{"formula": "Lu2Pt", "sg": "Pnma", "case": "(001) surface plane, 12.7 Å slab", "xc": "vdW-DF-C09", "work function [eV]": 2.47}
{"formula": "Pb4S4SeSn", "sg": "C2", "case": "Al atom occupying a Sn lattice site, sublattice concentration 1/5", "xc": "r²SCAN", "remark": "doubtful: the cells may differ in a second way, such as a distortion that only some of them made, so their differences needn't come from the stated change", "substitution energy [eV]": -0.69}
{"formula": "CHfSiZr", "case": "(110) film, ~12 Å thick, indexed on the ordered crystal's axes, outermost Si replaced by Ti", "xc": "HSE", "computed band gap [eV]": 0.00}
{"formula": "La2NiPdSb2", "sg": "P-6m2", "xc": "vdW-DF2", "density of states within about 0.2 eV of the Fermi level [states/eV per atom]": 0.472}
{"formula": "Ag3Al5", "sg": "Cm", "case": "(010) surface, 4.4 Å film", "xc": "r²SCAN", "density of states within about 0.2 eV of the Fermi level [states/eV per atom]": 0.326}
{"formula": "Ga2NTi3", "sg": "P4_132", "xc": "PET-MAD-S 1.6 (machine-learned potential)", "longitudinal speed of sound in a polycrystal [km/s]": 6.334, "transverse speed of sound in a polycrystal [km/s]": 3.807, "elastic Debye temperature [K]": 528.5}
{"formula": "InPd6Sb", "sg": "P4/mmm", "case": "neutral vacancy on the Pd sublattice (site 2 of 2), periodic cell with 32 atoms", "xc": "HSE", "density of states within about 0.4 eV of the Fermi level [states/eV per atom]": 0.248}
{"formula": "CuNi3SbSn2", "sg": "Cm", "case": "(010) surface plane, 8.0 Å slab", "xc": "BEEF-vdW", "remark": "doubtful: it includes the strain energy of another functional's geometry", "surface energy [J/m2]": 1.14}
{"formula": "chalcopyrite P2SiZn", "sg": "I-42d", "case": "Ru atom occupying a Zn lattice site, x_Ru = 6.25%", "xc": "SCAN+rVV10", "computed widest gap near the Fermi level [eV]": 0.421, "computed gap between filled and empty levels [eV]": 0.392, "measured": "undoped P2SiZn (chalcopyrite, I-42d): band gap 2.05 eV (single crystal, 298 K, approximate value)"}
{"formula": "HfCu2Si2", "sg": "I4/mmm", "case": "(100) surface, 7.4 Å film", "xc": "HSE", "computed band gap [eV]": 0.00}
{"formula": "4H-SZn", "sg": "P6_3mc", "case": "Hg atom occupying a Zn lattice site (site 2 of 2), sublattice concentration 1/16", "xc": "DFT-LDA", "computed widest gap near the Fermi level [eV]": 1.650, "computed gap between filled and empty levels [eV]": 1.650, "measured": "undoped SZn (4H, P63mc): band gap 3.85 eV"}
{"formula": "Ce2GdMn6Si6", "sg": "Fmmm", "xc": "GGA-PBEsol", "volume [Å³/atom]": 15.5}
{"formula": "Ta2Nb2Mn", "sg": "I4/mmm", "xc": "SCAN", "density of states within about 0.4 eV of the Fermi level [states/eV per atom]": 0.831}
{"formula": "La3O6Sc", "sg": "Amm2", "case": "Cl atom occupying an O lattice site (next to 2 Sc), sublattice concentration 1/18", "xc": "r2SCAN+D3(BJ)-ATM", "net spin moment of the cell [μB]": 1, "largest spin moment on one atom [μB]": 0.122}
{"formula": "AgInSn3", "sg": "C2/m", "case": "(001) surface plane, 17.4 Å slab", "xc": "r2SCAN+SOC", "work function [eV]": 4.15}
{"formula": "AuHf2Ni2", "sg": "P4/mbm", "case": "(100) surface plane, 6.9 Å slab", "xc": "PET-OMat-S (machine-learned potential)", "surface energy [J/m2]": 1.87}
{"formula": "AuLaPtSi2", "sg": "P4/nmm", "case": "(100) surface plane, 10.8 Å slab", "xc": "r²SCAN", "surface energy [J/m2]": 1.35}
{"formula": "CdCu2S3SeSi", "sg": "Cm", "case": "(010) surface plane, 11.6 Å slab", "xc": "HSE", "surface energy [J/m2]": 0.49}
{"formula": "F5Hg2Rb", "sg": "Immm", "case": "neutral vacancy on the Hg sublattice, vs. pure elements, 32 atoms/cell", "xc": "HSE", "remark": "doubtful: it includes the strain energy of another functional's geometry", "formation energy [eV]": 5.61}
{"formula": "ordered Cd0.875Zn0.125S", "sg": "Imm2", "case": "neutral vacancy on the Cd sublattice (site 4 of 4), vs. pure elements, 32 atoms/cell", "xc": "GGA-PBEsol", "formation energy [eV]": 2.65}
{"formula": "Mg2Cd3S3Te2", "sg": "Cm", "case": "Sb substituting for S (site 2 of 3), 1 in 9", "xc": "DFT-LDA", "computed widest gap near the Fermi level [eV]": 0.327, "computed gap between filled and empty levels [eV]": 0.000}
{"formula": "CdK2S4Sn", "sg": "I-42m", "xc": "r²SCAN", "formation energy [eV/atom]": -1.05}
{"formula": "RbSnCl3", "sg": "P21/m", "case": "(100) surface, 11.0 Å film", "xc": "MACE-MPA-0+D3(BJ) (machine-learned potential)", "surface energy [J/m2]": 0.22}
{"formula": "Ni4Au2Sn7", "sg": "C2/m", "xc": "MACE-MPA-0 (machine-learned potential)", "volume [Å³/atom]": 20.0}